Simulation summary

CCSD(T)//ωB97X-D3(BJ) predicts that the gas-phase dissociative ionization e⁻ + AcOMe → CH3OC(O)CH2⁺ (rearranged) + H + 2 e⁻ (parent molecule: methyl acetate) has a thermochemical threshold energy at 0 K of 12.66 eV.